Computed values

According to r²SCAN, RuRh<sub>2</sub>Au in P4/mmm, #123 has an average interband ε₂ between 800 and 2500 nm of 94.
According to r2SCAN+rVV10, C<sub>14</sub>H<sub>13</sub>IN<sub>2</sub>O<sub>5</sub> in Cc, #9 has an avg. Bader charge (C) of 0.44 e, an avg. Bader charge (H) of 0.07 e, an avg. Bader charge (O) of -1.18 e, an avg. Bader charge (N) of -0.77 e and an avg. Bader charge (I) of 0.32 e.